Mn2PtAl (space group I4/mmm) by r2SCAN → degree of current spin polarization (negative when minority-spin dominated) 0.0 %, min. plasma freq. over all directions 3.21 eV, plasma frequency maximized over polarization directions 4.58 eV, ρ0λ 14.9 10⁻¹⁶ Ω m², ρλ figure of merit along the optimum axis 12.8 10⁻¹⁶ Ω m², resistivity–mean free path product along the least favorable axis 22.3 10⁻¹⁶ Ω m²
Zr6CoAl2 (space group P-62m) by r2SCAN → degree of current spin polarization (negative when minority-spin dominated) 22 %, min. plasma freq. over all directions 2.11 eV, plasma frequency maximized over polarization directions 5.36 eV, ρ0λ 14.0 10⁻¹⁶ Ω m², ρλ figure of merit along the optimum axis 7.4 10⁻¹⁶ Ω m², resistivity–mean free path product along the least favorable axis 25.7 10⁻¹⁶ Ω m²
NaAlGe (space group P4/nmm) by r2SCAN+rVV10 → degree of current spin polarization (negative when minority-spin dominated) 0.0 %, RMS Fermi velocity vF,rms 3.70 10⁵ m/s, min. plasma freq. over all directions 0.31 eV, ρ0λ 114.2 10⁻¹⁶ Ω m², ρλ figure of merit along the optimum axis 79.5 10⁻¹⁶ Ω m², resistivity–mean free path product along the least favorable axis 910.2 10⁻¹⁶ Ω m²
Ir₃Zn₂Ge (iridium zinc germanide) (space group P3̄m1) by r2SCAN → degree of current spin polarization (negative when minority-spin dominated) 0.0 %
Cs2Au2Cd (space group Immm) by r2SCAN → degree of current spin polarization (negative when minority-spin dominated) 0.0 %
BeTa₂Se₂ (beryllium tantalum selenide) (space group P3̄m1) by r2SCAN → degree of current spin polarization (negative when minority-spin dominated) 0.0 %, min. plasma freq. over all directions 1.06 eV, plasma frequency maximized over polarization directions 3.25 eV, ρ0λ 31.7 10⁻¹⁶ Ω m², ρλ figure of merit along the optimum axis 22.2 10⁻¹⁶ Ω m², resistivity–mean free path product along the least favorable axis 218.5 10⁻¹⁶ Ω m²
V₂Ni₃P₃ (vanadium nickel phosphide) (space group Amm2) by r2SCAN → degree of current spin polarization (negative when minority-spin dominated) 0.0 %, min. plasma freq. over all directions 1.51 eV, plasma frequency maximized over polarization directions 1.52 eV, ρ0λ 47.7 10⁻¹⁶ Ω m², ρλ figure of merit along the optimum axis 47.0 10⁻¹⁶ Ω m², resistivity–mean free path product along the least favorable axis 49.1 10⁻¹⁶ Ω m²
intermetallic RuCuBe₂ (space group P4/mmm) by r2SCAN → degree of current spin polarization (negative when minority-spin dominated) 0.0 %
NiAs-type ScTe by r2SCAN+rVV10 → degree of current spin polarization (negative when minority-spin dominated) 0.0 %
NiTe (nickel telluride) (space group R3̄m) by r2SCAN+rVV10 → degree of current spin polarization (negative when minority-spin dominated) 0.0 %, RMS Fermi velocity vF,rms 6.69 10⁵ m/s, min. plasma freq. over all directions 4.32 eV, ρ0λ 11.2 10⁻¹⁶ Ω m², ρλ figure of merit along the optimum axis 9.4 10⁻¹⁶ Ω m², resistivity–mean free path product along the least favorable axis 18.0 10⁻¹⁶ Ω m²
Zr₈Ti₂Sb₇ (zirconium titanium antimonide) (space group Pnnm) by r2SCAN → degree of current spin polarization (negative when minority-spin dominated) 0.0 %, min. plasma freq. over all directions 1.69 eV, plasma frequency maximized over polarization directions 1.87 eV, ρ0λ 36.0 10⁻¹⁶ Ω m², ρλ figure of merit along the optimum axis 34.5 10⁻¹⁶ Ω m², resistivity–mean free path product along the least favorable axis 38.5 10⁻¹⁶ Ω m²
TaSeS (space group P6₃mc) by r2SCAN+D4 → degree of current spin polarization (negative when minority-spin dominated) 9 %, RMS Fermi velocity vF,rms 2.61 10⁵ m/s, min. plasma freq. over all directions 0.98 eV, plasma frequency maximized over polarization directions 2.45 eV, ρ0λ 33.0 10⁻¹⁶ Ω m², ρλ figure of merit along the optimum axis 24.2 10⁻¹⁶ Ω m²